## BaPdS2 in Cmcm, native barium interstitial
r²SCAN+rVV10 with HSE06 band edges results
remark: further charges may be stable
number of unpaired electrons in the +2 charge state: 0.00
number of unpaired electrons in the +1 charge state: 1

## NdNiGa2(100) slab in Cmmm, terminated by NdNiGa2 over NdNiGa2
DFT-r2SCAN results
E_surf: 1.4 J/m²

## 2H-molybdenum disulphide, fluorine atom occupying a sulfur lattice site
DFT-HSE06 results
full width at half maximum of the emission band at 300 K for electron capture at charge +1: 0.33 eV

## hafnon (hafnium orthosilicate), hydrogen–aluminum complex (H_i–Al_Si)
DFT-r2SCAN results
metastable (0/-) thermodynamic transition level above the valence band edge: 5.77 eV
metastable (-/2-) thermodynamic transition level above the valence band edge: 3.00 eV

## beta-silicon nitride in P6_3/m, phosphorus–germanium complex (P_Si–Ge_Si)
DFT-HSE06 results
remark: Ge_Si–P_Si(-3) has rearranged away from the named sites; some electrons of Ge_Si–P_Si(-3) may be the host's own; Ge_Si–P_Si(-5) has rearranged away from the named sites; some electrons of Ge_Si–P_Si(-5) may be the host's own; Ge_Si–P_Si(-5) may not be converged
(3-/5-) thermodynamic transition level above the valence band edge: 5.58 eV
(3-/5-) thermodynamic transition level below the conduction band edge: 0.20 eV

## rocksalt lanthanum monotelluride(100) slab, terminated by LaTe over LaTe
r²SCAN+rVV10 results
work function Φ: 2.9 eV

## cesium hexachlorogermanate(110) slab in Fm-3m, terminated by 2 Cl over Cs2GeCl2
r²SCAN+rVV10 results
E_surf: 0.2 J/m²

## ferroelectric LN, cobalt atom occupying a lithium lattice site, growth conditions giving the lowest defect formation energy
r²SCAN with HSE06 band edges results
remark: further charges may be stable
E_f(q = +4, EF = E_VBM): -8.43 eV
E_f(q = +3, EF = E_VBM): -7.47 eV
E_f(q = +2, EF = E_VBM): -5.99 eV
E_f(q = +1, EF = E_VBM): -3.28 eV
E_f(q = 0, EF = E_VBM): 0.58 eV

## Cd2(SO4)(OH)2 in C2/c, nitrogen atom occupying an oxygen lattice site, 8f lattice site located at 0.11, 0.42, 0.41
r²SCAN with HSE06 band edges results
(+/0) thermodynamic transition level above the valence band edge: 0.97 eV
(+/0) thermodynamic transition level below the conduction band edge: 3.60 eV
(0/-) thermodynamic transition level above the valence band edge: 2.33 eV
(0/-) thermodynamic transition level below the conduction band edge: 2.24 eV

## gallium(III) phosphide, interstitial calcium (Ca_i) diffusion, doubly positive
DFT-HSE06 results
barrier to long-range migration in three dimensions: 1.60 eV

## Al5As3S3 in Pmm2, fluorine atom occupying a sulfur lattice site, site 1b, x/a = 0, y/b = 0.5, z/c = 0.81
r²SCAN with HSE06 band edges results
remark: further charges may be stable
(+/-) thermodynamic transition level above the valence band edge: 2.04 eV
(+/-) thermodynamic transition level below the conduction band edge: 0.26 eV

## wurtzite GaN in P63mc, P on N's site next to Sn on Ga's site
DFT-HSE06 results
pairing energy (P_N^× + Sn_Ga^• -> (P_N-Sn_Ga)^•, isolated defects minus complex): -0.12 eV

## antifluorite rubidium monoxide(110) slab, terminated by Rb2O over Rb2O, from the bulk band edges
DFT-HSE06 results
ionization energy: 2.8 eV

## Ba3CaRuO6 in R-3c, (01-12) surface, ending in O over Ba, from the bulk band edges
DFT-r2SCAN results
ionization energy: 3.3 eV

## MgSi2B12 in Pnma, antimony atom occupying a silicon lattice site, direct coordinates 0.42 0.25 0.1, Wyckoff symbol 4c
DFT-HSE06 results
remark: further charges may be stable
(+/0) thermodynamic transition level above the valence band edge: 2.55 eV
(+/0) thermodynamic transition level below the conduction band edge: 0.09 eV

## antiperovskite Ca3SnO in Pm-3m, Ca vacancy
r²SCAN with HSE06 band edges results
(0/-) thermodynamic transition level above the valence band edge: 0.00 eV
(0/-) thermodynamic transition level below the conduction band edge: 0.37 eV
(-/2-) thermodynamic transition level above the valence band edge: 0.01 eV
(-/2-) thermodynamic transition level below the conduction band edge: 0.35 eV

## MgCd4Te5 in I-4m2, (001) surface, ending in half a plane of Cd over Te and Mg, from the bulk band edges
r²SCAN+rVV10 results
ionization energy: 5.5 eV

## CuNiFe4O8(100) slab in C2/m, terminated by half a layer of Fe2O2 over O
r²SCAN+U results
tensile surface stress τ averaged over in-plane directions: 0.4 N/m

## ordered Ge0.3125Si0.6875 in Cm, self-trapped hole polaron
DFT-r2SCAN results
remark: no self-trapped carrier was found
E_trap: 0.00 eV

## CuAu-I ordered In0.5Ga0.5As, zinc–silicon complex (Zn_Ga–Si_In), alloy with ordered site occupancy
DFT-HSE06 results
pairing energy (Si_In^• + Zn_Ga′ -> (Si_In-Zn_Ga)^×, isolated defects minus complex): 0.29 eV

## ordered Sn0.5Ge0.5F3(111) slab in Fm-3m, terminated by half a layer of Sn over 3 F
DFT-r2SCAN results
shift of the outer Sn atoms toward the vacuum, relative to the slab midplane: -1.42 Å

## Ti6C2O in P4_2/mnm
DFT-r2SCAN results
shortest Ti–C bond length: 2.09 Å
shortest Ti–O bond length: 2.09 Å

## pyrochlore Sc2Si2O7 in Fd-3m, interstitial Si
DFT-HSE06 results
remark: further charges may be stable
(4+/2+) thermodynamic transition level above the valence band edge: 3.84 eV
(4+/2+) thermodynamic transition level below the conduction band edge: 1.83 eV
(2+/0) thermodynamic transition level above the valence band edge: 5.00 eV
(2+/0) thermodynamic transition level below the conduction band edge: 0.67 eV

## HgInAsSe in R3m, (0001) surface, ending in As over In and, on the other side, ending in Hg over Se
r²SCAN+rVV10 results
average surface energy: 0.95 J/m²
average of the principal surface stresses (mean of both faces, tension positive): 0.4 N/m